Formula & Symmetry & Case & Theory & Remark & Result \\
\hline
trigonal CeAl$_2$Ge$_2$ & P$\bar{3}$m1 & (11$\bar{2}$0) facet, film thickness 8.5 Å & r2SCAN & - & density of states within about 0.2 eV of the Fermi energy 0.651 states/eV per atom; maximum local spin moment 1.136 μ_B \\
tetragonal TiTaCo$_2$ & P4/mmm & (1 1 0) facet, film thickness 8.0 Å & PBEsol & - & density of states within about 0.2 eV of the Fermi energy 0.878 states/eV per atom \\
tetragonal Mg$_4$CuZn & I422 & - & optB88-vdW & doubtful & density of states within about 0.2 eV of the Fermi energy 0.295 states/eV per atom \\
tetragonal NiAgAl$_2$ & P4/mmm & (1 1 0) facet, film thickness 6.1 Å & PBEsol & doubtful & density of states within about 0.2 eV of the Fermi energy 0.261 states/eV per atom \\
tetragonal Hf$_2$In$_4$Ga & P4/mbm & (1 0 0) facet, film thickness 15.0 Å & PBEsol & - & density of states within about 0.2 eV of the Fermi energy 0.709 states/eV per atom \\
ZrIn$_2$ & - & slab cut parallel to the (001) plane, thickness: approx. 14 Å & HSE06 & - & density of states within about 0.2 eV of the Fermi energy 0.291 states/eV per atom \\
monoclinic Sc$_5$NO$_5$ & C2/m & (1 0 0) facet, film thickness 14.0 Å & PBEsol & - & density of states within about 0.2 eV of the Fermi energy 0.378 states/eV per atom \\
rhombohedral SmTlSe$_2$ & R$\bar{3}$m & - & r2SCAN & - & density of states within about 0.2 eV of the Fermi energy 1.355 states/eV per atom; mean magnitude of the group velocity on the Fermi surface 0.757 10⁵ m/s; spin polarization near E$_F$ 87.35 %; maximum local spin moment 5.102 μ_B \\